Calculated properties

monoclinic HfO2(010) between Pt(111) electrodes, interstitial H (3.8 Å into the electrode from the electrode's outer plane; nearest its centre are H at 0.0 Å, Pt at 1.8 Å and Pt at 1.8 Å) in a stack by PBEsol on r2SCAN geometries (remark: atoms' shifts narrowly missed their lab check; one small model of the interface; a lower structure may be missing) => initial-state Pt 4f binding-energy shift caused by the defect (mean over 2 atoms 1.8 Å from the defect's centre) -0.05 eV, initial-state Pt 4f binding-energy shift caused by the defect (mean over 2 atoms 1.9 Å from the defect's centre) -0.05 eV, initial-state Pt 4f binding-energy shift caused by the defect (mean over 3 atoms 3.1 Å from the defect's centre) -0.04 eV, initial-state Pt 4f binding-energy shift caused by the defect (mean over 4 atoms 3.2 Å from the defect's centre) -0.02 eV, initial-state Pt 4f binding-energy shift caused by the defect (mean over 3 atoms 3.4 Å from the defect's centre) -0.02 eV, initial-state Pt 4f binding-energy shift caused by the defect (mean over 2 atoms 3.5 Å from the defect's centre) -0.04 eV